First-principles data

According to PBE, tetragonal SnTiBa2O6 (P4mm, no. 99) (+1% equibiaxial strain in (001)) has an a-axis lattice constant of 5.831 Å, a lattice constant c of 4.162 Å, a ρ_calc of 6.306 g/cc, a mean NN distance of 2.161 Å, a minimum first-shell distance around Ti of 1.813 Å and a longest center-to-vertex distance in the Ti coordination polyhedron of 2.017 Å.

According to PBE, trigonal AlGa5N6 (P31m, no. 157) (ε_[11-20] = -1%, uniaxial) has an average Poisson strain of 0.235 %.

At the PET-OMat-S (machine-learned potential) level, monoclinic AlInB2N4 (Pm, no. 6) shows a heat of formation of -0.61 eV/atom.

According to HSEsol, Na3V6N11 (P4bm) (at 10 GPa) has a theoretical E_g of 0.36 eV.

According to PBE, tetragonal yttrium nickel borocarbide (YNi2B2C) (I4/mmm, no. 139) has an a-axis lattice constant of 3.544 Å, a lattice constant c of 10.41 Å, a ρ_calc of 6.094 g/cc, a mean NN distance of 1.862 Å, a minimum first-shell distance around Y of 2.506 Å and a longest center-to-vertex distance in the Y coordination polyhedron of 2.506 Å. When it is measured, a = 3.533 Å (298 K).

According to PBEsol, trigonal SnNaCsF6 (P3m1, no. 156) has a lowest Γ-point phonon frequency excluding acoustic modes (imaginary reported as negative) of -30.14 cm-1.

At the PBEsol level, orthorhombic FeMoP (Pnma, no. 62) shows a D(E) averaged from about 0.4 eV below to about 0.4 eV above E_F of 0.806 states/eV per atom.

At the PET-OMat-S (machine-learned potential) level, monoclinic Ga2SrAs2 (P21/c, no. 14) shows a lowest Γ-point phonon frequency excluding acoustic modes (imaginary reported as negative) of 42.54 cm-1.

According to B3LYP+D3(BJ)-ATM, rhombohedral Y2La4O9 (R3, no. 146) (-0.5% equibiaxial strain in (0001)) has a theoretical minimum direct energy gap of 6.062 eV.

At the PET-OMat-S (machine-learned potential) level, trigonal ZnHgSTe (P3m1, no. 156) (-0.75% equibiaxial strain in (0001)) shows an E_strain of 0.872 meV/atom and an average in-plane stress (σ_xx + σ_yy)/2 (tensile > 0) of -0.682 GPa.

According to revPBE+U, MnS (R-3m) has a total magnetic moment per atom of 0.00 Bohr magnetons per atom.

At the SevenNet-l3i5 (machine-learned potential) level, cubic Ti4CuLiS8 (F-43m, no. 216) shows a V/N of 18.3 Å^3/atom.

At the rSCAN level, hexagonal AlAg (P-6m2, no. 187) shows a D(E) averaged from about 0.2 eV below to about 0.2 eV above E_F of 0.218 states/eV per atom and a Fermi-surface average of v_F of 10.40 10⁵ m/s.

At the MACE-MPA-0 (machine-learned potential) level, monoclinic Sn6Cu5Pt (C2/m, no. 12) shows a compression modulus of 76 GPa.

At the PBEsol level, rhombohedral ZrHfC2 (R-3m, no. 166) (-0.5% equibiaxial strain in (0001)) shows a V/N of 12.4 Å^3/atom.

At the PET-OMAD-S (machine-learned potential) level, CaF2-type nickel disilicide (ε = -3% along [001], all other strain components zero) shows an E_strain of 8.530 meV/atom and a uniaxial stress (tension positive) of -7.170 GPa.

At the PBEsol level, tetragonal WV (I41/amd, no. 141) (-1.5% equibiaxial strain in (001)) shows a V/N of 14.2 Å^3/atom.

At the PBE+U level, Na2Li4MnO5 (I4mm) shows a maximum local spin moment of 3.110 μ_B.

At the PW91 level, trigonal AlNO4 (P3221, no. 154) shows a m_e* of 0.57 mₑ.

At the AM05 level, tetragonal AlYN2 (P4/mmm, no. 123) shows a m_e* of 0.09 mₑ.

According to r2SCAN, tetragonal SnSiGe2 (P-4m2, no. 115) has a compression modulus of 68 GPa.

At the PBE level, cubic double perovskite Sr2MgTeO6 shows a heat of formation of -2.31 eV/atom.

According to PBE, orthorhombic Zn2BaSi2 (Imm2, no. 44) has a D(E) averaged from about 0.2 eV below to about 0.2 eV above E_F of 0.258 states/eV per atom.

According to PBE, monoclinic Ge5HfN8 (Pm, no. 6) has a m_e* of 0.24 mₑ.